According to r2SCAN, CrHf<sub>2</sub>Pd [Fm-3m, cubic] has a polycrystalline Poisson's ratio ν (Hill average) of 0.333, a longitudinal wave velocity of the polycrystalline aggregate of 4.427 km s⁻¹, an aggregate shear-wave velocity V<sub>S</sub> of 2.216 km s⁻¹ and a Debye temperature (elastic) of 288.1 K. According to MS-B86bl, MgSnBi2 [P4/mmm] has a calculated E<sub>gap</sub> of 0.00 eV.